Computed values

Within r2SCAN+rVV10, the band of the O-H stretch of weakly hydrogen-bonded OH bonded to Si (3 modes per cell) at the reacting site after the step O-SiMe3* + Al2Me6 → O-Al2Me5* + SiMe4 (earlier: SiMe3(NMe2) binds at O-H and loses NMe2 as HNMe2) on α-cristobalite SiO2(101) with 4.9 single silanols per nm² (1.6 nm² cell) (remark: not checked against measurements; the product may have lower forms) is found to have an infrared intensity (per cell, field normal to the surface) of 200 km/mol.
The band of the twist of NH2 bonded to Hf and Si (mixed with the rock of NH2 bonded to Hf and Si; the 3rd highest in wavenumber of 3 such; one mode per cell) at the reacting site after the step N-H* + HfBr4 → N-HfBr3* + HBr on β-Si₃N₄(0001) surface terminated with 6.0 NH₂ and 6.0 NH per nm² (1.5 nm² cell) was studied in r2SCAN+rVV10 (remark: not checked against measurements; the product may have lower forms; less sure, as it couples to atoms that were held), where its infrared intensity (per cell, field normal to the surface) equals 6.4 km/mol.